Simulation summary

Crystal; Space group; System; Theory; Average surface formation energy [J m-2]; Mean direction-averaged surface stress (tensile positive) [N/m]
Ca₁₁InSb₉; Iba2; (1 0 1)-oriented surface, outermost layer Sb, subsurface CaSb and, on the other side, outermost layer Ca, subsurface Ca and Sb; r2SCAN+rVV10; 0.83; 0.6